Calculated properties

r2SCAN+rVV10 predicts that Mo(CO)6 on chlorinated r-TiO2(110) with terminal and bridging Cl densities of 2.6 and 2.6 nm⁻² (coverage 0.87 per nm², intact) (remark: not checked against measurements; depends on the slab's thickness) has an adsorption energy (negative if bound) of -0.89 eV.
transition-state theory on HSE06-D3(BJ)//r2SCAN+rVV10 with a ωB97M-V cluster correction gives the reaction O-H* + SiHMe3 → O-SiMe3* + H2 (first ligand exchange) on α-cristobalite SiO2(101) with 4.9 single silanols per nm² (1.63 nm² cell) (remark: r2SCAN+rVV10 missed its lab check on barriers) a log10 of the rate constant of crossing the barrier in s⁻¹ (from the adsorbed state, 300 °C) of -2.7 and a log10 of the rate constant of crossing the barrier in s⁻¹ (from the adsorbed state, 400 °C) of -0.6.
HSE06+D3(BJ) + transition-state theory with a kT/h prefactor gives an S vacancy near the interface of amorphous HfO2 on monolayer WS2 (1.5 Å into the monolayer WS2 from interface 2, total charge +1, reaction: H in the S vacancy → the vacancy + H on a nearby anion) (remark: one path at one site in one model; the products have a lower arrangement; not checked against measurements) a log10 of the zero-point-corrected reverse rate per second (at 125 °C) of -18.2 and a log10 of the zero-point-corrected reverse rate per second (at 400 °C) of -5.3.
r2SCAN+rVV10 predicts that the reaction O-H* + SiH2(NHtBu)2 → O-SiH2(NHtBu)* + tBuNH2 (first ligand exchange) on hydroxylated monoclinic HfO$_2$(-111), with 2.3 terminal OH and 2.3 bridging OH per nm² (cell area 1.31 nm²) (remark: this method missed its lab check on barriers; the saddle may be that of another motion) has a transition-state energy (relative to the separated reactants) of -1.02 eV and a reverse barrier (from an intermediate) of 0.19 eV.